1. AgTcCl5 (silver technetium chloride) in P-1: r2SCAN+rVV10 mean electron mass 1.50 electron masses
2. C4H4Br2CuN8O6 in P2_1/c: r2SCAN+rVV10 mean electron mass 38.00 electron masses
3. TlGeIO6 in P312: DFT-r2SCAN mean electron mass 0.48 electron masses
4. KBiVCl6 (potassium bismuth vanadium chloride) in P-31c: r2SCAN+U+rVV10 mean electron mass 5.50 electron masses